Computed values

With PBEsol on HSE06 geometries, we obtain for substitutional vanadium in Si (elemental silicon) (charge -1, spin 1, about Td symmetry, nucleus: Si with 3 Si at 2.34 Å and 1 V at 2.45 Å, 2.45 Å from the atom with the most spin, mean of 4 alike) a N↑ − N↓ in the atom's Voronoi cell of -0.004 electrons.